Simulation summary

DFT-PBEsol run on BaLaPt8B2 (space group No. 191), neutral B vacancy (V_B), supercell size: 36 atoms finished: density of states within about 0.4 eV of the Fermi level = 0.527 states/eV per atom
DFT-r2SCAN run on Zr2TaSe6 (space group No. 12), sheet, 2 ML finished: density of states within about 0.2 eV of the Fermi level = 0.336 states/eV per atom
DFT (LDA) run on Ti4Fe (space group No. 87), (100) face, 7.1 Å slab finished: work function = 3.46 eV
DFT-PBEsol run on Zr3PdNi3As4 (space group No. 6), neutral As vacancy (V_As) (next to 2 Ni, 2 Pd and 3 Zr), supercell size: 33 atoms finished: density of states within about 0.4 eV of the Fermi level = 0.492 states/eV per atom
DFT-PBEsol run on FrRbCu2Te2 (space group No. 8) (remark: without LO-TO splitting) finished: highest zone-center phonon = 226 cm-1
DFT-HSE06 run on PdCu2In (space group P4/mmm), neutral Pd-on-In antisite, 32-atom cell, from the pure elements (remark: doubtful: it includes the strain energy of another functional's geometry) finished: formation energy = -0.12 eV
PBEsol+SOC run on NpSi3 (space group P4/mmm), Ti substituting for Np, 1 in 8 (remark: doubtful) finished: density of states within about 0.4 eV of the Fermi level = 0.937 states/eV per atom, net spin moment of the cell = 1.728 μB, largest spin moment on one atom = 1.447 μB, largest orbital moment on one atom, in size = 1.105 μB
DD-RSH-CAM run on LaCuW2O8 (space group No. 2) finished: theoretical widest gap near the Fermi level = 4.405 eV, theoretical gap between filled and empty levels = 4.405 eV
DFT-r2SCAN run on V6RhGa (space group No. 200), neutral vanadium vacancy (Vac_V), supercell size: 32 atoms finished: mean outward shift of the defect site's first shell of neighbours = -0.012 Å, largest shift of a host atom = 0.129 Å
DFT-r2SCAN run on Y5Se5S2 (space group No. 12), Te on the S site (Te_S), 1 out of 6 finished: substitution energy = 1.69 eV
DFT-HSE06 run on Mo4CoGaSe8 (space group No. 216) (remark: doubtful: the cell's symmetry or starting geometry may have kept it from a lower structure) finished: theoretical band gap = 0.00 eV
DFT-PBEsol run on Cs2TiClBr5 (space group No. 107) finished: volume = 32.8 Å³/atom
DFT-r2SCAN run on Mg5ZnN4 (space group No. 59), S on the N site (S_N) (6-fold site), 1 out of 16 (remark: doubtful) finished: substitution energy = 0.49 eV
DFT-HSE06 run on Ta4AlC3 (space group P63/mmc), Pd substituting for Ta (6-fold site), 12.5% Pd finished: density of states within about 0.4 eV of the Fermi level = 0.218 states/eV per atom
r2SCAN+D3(BJ) run on AsP5 (space group No. 8) finished: formation energy = 0.03 eV/atom
HSE12 run on Ag3PSe4 (space group No. 31), (100) face, 3.9 Å slab finished: theoretical smallest direct gap = 2.492 eV